DFT-LDA predicts that polar orthorhombic (Pca21) ZrO2 with Tm on 18.8% of the cation sites and compensating vacancies on 4.69% of the O sites (stress-free, one quasi-random Zr26Tm6O61 cell, single domain, axis 1 the long one and 3 along the polarization as counted from fluorite) (remark: not checked against measurements; the polar phase is strongly distorted; functionals disagree widely) has a piezoelectric constant d33 of -1.1 pm/V and a piezoelectric constant d33,f of a clamped film (along c) of -0.63 pm/V.